First-principles data

r²SCAN run on Zn15Mg2Y2 [R-3m] finished: plasma frequency = 4.19 eV, rms band velocity at the Fermi level = 6.89 ×10⁵ m/s, ρ·λ = 20.4 ×10⁻¹⁶ Ω m², minimum plasma frequency = 4.07 eV, ω_p,max = 4.41 eV, product of bulk resistivity and mean free path (ρ_0λ) along the optimal axis = 19.2 ×10⁻¹⁶ Ω m²